At the r²SCAN level, Si₀.₈₃Al₀.₁₇O₀.₆₉₄N₀.₈₁₄ glass (remark: a learned potential made the glass) shows a static dielectric constant of 6.98. At the r²SCAN level, Si₀.₈₅Ca₀.₁₅O₀.₇₀₅N₀.₇₆₃ glass (remark: a learned potential made the glass) shows a static dielectric constant of 8.51. At the r²SCAN level, Zr₀.₄₇Al₀.₃₂Hf₀.₂₁O₁.₄₀₈N₀.₂₈₈ glass (remark: a learned potential made the glass) shows a static dielectric constant of 20.5. According to r²SCAN, amorphous Si32Te68 (remark: a learned potential made the glass) has a static dielectric constant of 10.9. At the r²SCAN level, amorphous Si74H17O9 at 2.054 g/cm³ (remark: a learned potential made the glass) shows a static dielectric constant of 10.9. According to r²SCAN, 71.7SiO₂·21.4MgO·7Al₂O₃ glass (remark: a learned potential made the glass) has a static dielectric constant of 5.01. At the r²SCAN level, Si₀.₉Zr₀.₁O₀.₉₅₉N₀.₆₉₄ glass (remark: a learned potential made the glass) shows a static dielectric constant of 6.94. At the r²SCAN level, 52.9HfO₂·26.5Sc₂O₃·20.6Al₂O₃ glass (remark: a learned potential made the glass) shows a static dielectric constant of 16.1. According to r²SCAN, amorphous Al42Hf42Ti16 oxide (remark: a learned potential made the glass) has a static dielectric constant of 15.3. According to r²SCAN, amorphous Al91Ta9 oxide (remark: a learned potential made the glass) has a static dielectric constant of 9.80. At the r²SCAN level, Si₆Sb₃₁Te₆Se₅₇ glass (remark: a learned potential made the glass) shows a static dielectric constant of 21.4. At the r²SCAN level, 93HfO₂·7SrO glass (remark: a learned potential made the glass) shows a static dielectric constant of 20.9. According to r²SCAN, 73.7ZrO₂·21.1SiO₂·5.3Ta₂O₅ glass (remark: a learned potential made the glass) has a static dielectric constant of 18.9. At the r²SCAN level, 59SnO₂·25ZnO·10MgO·6WO₃ glass (remark: a learned potential made the glass) shows a static dielectric constant of 15.0. According to r²SCAN, 71.8ZrO₂·28.2La₂O₃ glass (remark: a learned potential made the glass) has a static dielectric constant of 24.8. According to r²SCAN, amorphous Zr64Hf16Al12Si8 oxynitride with 13% N (remark: a learned potential made the glass) has a static dielectric constant of 19.4. According to r²SCAN, 72.6ZnO·27.4In₂O₃ glass (remark: a learned potential made the glass) has a static dielectric constant of 15.4. According to r²SCAN, 55.9HfO₂·32.4ZrO₂·11.7Y₂O₃ glass (remark: a learned potential made the glass) has a static dielectric constant of 20.4. According to r²SCAN, Ge₁₈As₈Sb₁₂Se₆₂ glass (remark: a learned potential made the glass) has a static dielectric constant of 12.0. At the r²SCAN level, 61Al₂O₃·39Sc₂O₃ glass (remark: a learned potential made the glass) shows a static dielectric constant of 12.5. At the r²SCAN level, As₁₂Sb₁₉Te₃₈Se₃₁ glass (remark: a learned potential made the glass) shows a static dielectric constant of 31.2. At the r²SCAN level, amorphous Hf66Si34 oxide (remark: a learned potential made the glass) shows a static dielectric constant of 12.0. At the r²SCAN level, 67HfO₂·26.6ZrO₂·6.4La₂O₃ glass (remark: a learned potential made the glass) shows a static dielectric constant of 20.3. At the r²SCAN level, amorphous Si42Al30B28 oxide (remark: a learned potential made the glass) shows a static dielectric constant of 4.80. According to r²SCAN, Si₀.₆₁Y₀.₃₉O₀.₆₀₄N₀.₈₀₁ glass (remark: a learned potential made the glass) has a static dielectric constant of 13.1. At the r²SCAN level, Si₀.₈₈Mg₀.₁₂O₀.₆₆₄N₀.₈₁₁ glass (remark: a learned potential made the glass) shows a static dielectric constant of 7.08. At the r²SCAN level, 66.7Al₂O₃·33.3ZnO glass (remark: a learned potential made the glass) shows a static dielectric constant of 8.61. At the r²SCAN level, 60Al₂O₃·40SrO glass (remark: a learned potential made the glass) shows a static dielectric constant of 9.45. According to r²SCAN, Hf₀.₅₉La₀.₃₂Sr₀.₀₉O₁.₀₆₅N₀.₄₅₇ glass (remark: a learned potential made the glass) has a static dielectric constant of 21.6. According to r²SCAN, 64ZnO·19SnO₂·17SiO₂ glass (remark: a learned potential made the glass) has a static dielectric constant of 12.2. According to r²SCAN, Hf₀.₆₂La₀.₃₈O₀.₇₇₇N₀.₆₈₉ glass (remark: a learned potential made the glass) has a static dielectric constant of 24.7. According to r²SCAN, 36.1Al₂O₃·63.9CaO glass (remark: a learned potential made the glass) has a static dielectric constant of 9.80.